Simulation summary

At the hybrid DFT (HSE06) level, a Ga atom (bonded to 3 N at 1.85 to 1.87 Å; 2.3 Å from the defect's centre; 1.2 Å into the GaN from the interface at the Ga face (0001) of GaN) at a Ga dangling bond (backed by three N) with added H (charge +2; 1.1 Å into the amorphous SiO2 from the interface at the Ga face (0001) of GaN) in a stack of SiO2 on the polar planes of GaN (remark: one small model of the interface; the passivant doesn't stay bonded at the defect; a bond of the stack has broken; the defect has rebonded away from its first site) shows an IAO partial charge on Ga in the ground state of 0.97 e.

According to hybrid DFT (HSE06), a Ga atom (bonded to 1 H at 1.59 Å and 3 N at 1.94 to 1.95 Å; 0.9 Å into the GaN from the interface) in a stack of GaN(1-100)–Si3N4 interface structure (remark: one small model of the interface) has an IAO partial charge on Ga in the ground state of 0.76 e.